Simulation summary

DFT (r2SCAN) gives the substitutional-interstitial Ta-N pair (Ta on the Cu site) in cubic Cu (space group Fm-3m) (108-site supercell, pair separation 1.90 Å, 4 common host neighbors, N coordinated by 5 Cu) (remark: not checked against measurements) a pair binding energy (positive when binding is favorable) of 1.361 eV.